Computed values

With r²SCAN, we obtain for LaCu5Si (I4/mcm) a mass density of 7.31 g/cm³, an energy relative to competing phases of 274 meV per atom, an atomisation energy per atom of 4.03 eV atom⁻¹ and a D(EF) of 0.72 per eV per atom.
Calculations on ScIn5S4 (P21/m) with r²SCAN+rVV10 yield a mass density of 4.79 g/cm³, an energy relative to competing phases of 54 meV per atom, an atomisation energy per atom of 3.83 eV atom⁻¹ and a D(EF) of 0.13 per eV per atom.
Calculations on Os2HfSi (Fm-3m) with r²SCAN yield a mass density of 16.43 g/cm³, an energy relative to competing phases of 161 meV per atom and an atomisation energy per atom of 7.34 eV atom⁻¹.
Calculations on Y2Ni2S5 (Immm) with r²SCAN+rVV10 yield a mass density of 4.77 g/cm³, an energy relative to competing phases of 73 meV per atom, an atomisation energy per atom of 5.27 eV atom⁻¹ and a D(EF) of 0.18 per eV per atom.
With r²SCAN+rVV10, we obtain for MgGe2Bi2 (Pm) a mass density of 7.02 g/cm³, an energy relative to competing phases of 65 meV per atom, an atomisation energy per atom of 3.05 eV atom⁻¹ and a D(EF) of 0.08 per eV per atom.
Calculations on Cu9In5 (P-6m2) with r²SCAN yield a mass density of 8.62 g/cm³, an atomisation energy per atom of 3.37 eV atom⁻¹ and a D(EF) of 0.321 per eV per atom.
Calculations on Pd2O(SO4) (P-1) with r²SCAN+rVV10 yield a mass density of 5.58 g/cm³, an energy relative to competing phases of 231 meV per atom, an atomisation energy per atom of 4.02 eV atom⁻¹ and a D(EF) of 0.40 per eV per atom.
With r²SCAN+U, we obtain for CoO (C2/m) a mass density of 6.42 g/cm³ and an energy relative to competing phases of 34 meV per atom. Experiment gives CoO (Fm-3m) a density of 6.438 g/cm³ (298 K).
With r²SCAN+rVV10, we obtain for Sc2TaS5 (P-1) a mass density of 4.26 g/cm³, an energy relative to competing phases of 34 meV per atom and an atomisation energy per atom of 5.82 eV atom⁻¹.
Calculations on monoclinic CrS with r²SCAN yield a mass density of 4.18 g/cm³, an energy relative to competing phases of 18 meV per atom and an atomisation energy per atom of 4.10 eV atom⁻¹. Experiment gives it a density of 4.09 g/cm³ (monoclinic, theoretical density). Experiment gives CrS (phase not stated) a cohesive energy of 824 kJ/mol, or 4.27 eV per atom (heats of formation).
With r²SCAN, we obtain for LaTiVO6 (P-1) (without spin polarization) a mass density of 4.38 g/cm³ and an atomisation energy per atom of 6.64 eV atom⁻¹.
With r²SCAN, we obtain for NbCoB (Pmmn) a mass density of 8.21 g/cm³, an energy relative to competing phases of 19 meV per atom, an atomisation energy per atom of 6.33 eV atom⁻¹ and a D(EF) of 0.31 per eV per atom.
Calculations on Ba4IrO6(O2) (P3121) with r²SCAN yield a mass density of 6.98 g/cm³, an energy relative to competing phases of -9 meV per atom and an atomisation energy per atom of 5.14 eV atom⁻¹.
Calculations on K3SrF5 (P21/m) with r²SCAN yield a mass density of 2.98 g/cm³ and an atomisation energy per atom of 4.30 eV atom⁻¹.
With r²SCAN+rVV10, we obtain for Cu3CdSbS5 (P63/mmc) a mass density of 4.86 g/cm³, an energy relative to competing phases of 214 meV per atom, an atomisation energy per atom of 3.40 eV atom⁻¹ and a D(EF) of 0.44 per eV per atom.
With r²SCAN, we obtain for V2ZnSi3 (C2) a mass density of 5.44 g/cm³, an energy relative to competing phases of 80 meV per atom, an atomisation energy per atom of 4.47 eV atom⁻¹ and a D(EF) of 0.55 per eV per atom.
Calculations on CuGeC (P-3m1) (without spin polarization) with r²SCAN yield a mass density of 6.41 g/cm³, an atomisation energy per atom of 4.81 eV atom⁻¹ and a D(EF) of 0.211 per eV per atom.
With r²SCAN+rVV10, we obtain for Ag2Zn2O3(O2) (C2) a mass density of 6.04 g/cm³, an energy relative to competing phases of 90 meV per atom, an atomisation energy per atom of 3.40 eV atom⁻¹ and a D(EF) of 0.18 per eV per atom.
Calculations on SrNbVO6 (P-1) with r²SCAN yield a mass density of 4.30 g/cm³, an energy relative to competing phases of 9 meV per atom and an atomisation energy per atom of 6.30 eV atom⁻¹.
Calculations on SrAgBi (Pnma) with r²SCAN+rVV10 yield a mass density of 7.81 g/cm³, an energy relative to competing phases of 6 meV per atom, an atomisation energy per atom of 3.26 eV atom⁻¹ and a D(EF) of 0.01 per eV per atom.
With r²SCAN, we obtain for Co3RhSi2 (Pmn21) a mass density of 8.25 g/cm³, an energy relative to competing phases of 12 meV per atom, an atomisation energy per atom of 5.27 eV atom⁻¹ and a D(EF) of 0.42 per eV per atom.
Calculations on FePdSb4 (P21212) with r²SCAN yield a mass density of 8.10 g/cm³, an energy relative to competing phases of 40 meV per atom, an atomisation energy per atom of 3.30 eV atom⁻¹ and a D(EF) of 0.25 per eV per atom.
With r²SCAN+rVV10, we obtain for MgTe (Fm-3m) a mass density of 4.85 g/cm³, an energy relative to competing phases of 36 meV per atom and an atomisation energy per atom of 3.15 eV atom⁻¹. As measured, MgTe (hexagonal, P63mc) has a density of 3.86 g/cm³. As measured, MgTe (phase not stated) has a cohesive energy of 132 kcal/mol (four-coordinate structure).
Calculations on Ruddlesden-Popper Sr2TiO4 (I4/mmm) with r²SCAN yield a mass density of 5.01 g/cm³, an energy relative to competing phases of -11 meV per atom and an atomisation energy per atom of 6.15 eV atom⁻¹. In experiments on Sr2TiO4 (I4/mmm), the density is 4.7 g/cm³.
With r²SCAN, we obtain for Mn5PdPt4 (P4/m) a mass density of 13.13 g/cm³, an energy relative to competing phases of 4 meV per atom, an atomisation energy per atom of 5.02 eV atom⁻¹ and a D(EF) of 0.09 per eV per atom.
With r²SCAN+U, we obtain for CaMn2F6 (Immm) a mass density of 4.01 g/cm³ and an energy relative to competing phases of 28 meV per atom.
With r²SCAN+rVV10, we obtain for MgCN2 (Pnma) a mass density of 2.56 g/cm³, an energy relative to competing phases of 27 meV per atom and an atomisation energy per atom of 5.54 eV atom⁻¹.
With r²SCAN, we obtain for La2CuSiN4 (I-4) a mass density of 6.55 g/cm³, an energy relative to competing phases of 318 meV per atom and an atomisation energy per atom of 5.38 eV atom⁻¹.
Calculations on In3Al2N5 (Pna21) with r²SCAN yield a mass density of 5.88 g/cm³ and an atomisation energy per atom of 4.53 eV atom⁻¹.
Calculations on AlO(NO3) (Pbca) with r²SCAN+rVV10 yield a mass density of 2.57 g/cm³, an energy relative to competing phases of -1 meV per atom and an atomisation energy per atom of 4.85 eV atom⁻¹.
With PBEsol, we obtain for cubic KTaO3 a mass density of 7.03 g/cm³ and an energy relative to competing phases of -79 meV per atom. When KTaO3 (Pm-3m) is measured, the density is 7.015 g/cm³ (cubic, single crystal).
With r²SCAN, we obtain for Ga2AlAs3 (Cc) a mass density of 4.75 g/cm³, an energy relative to competing phases of 3 meV per atom and an atomisation energy per atom of 3.49 eV atom⁻¹.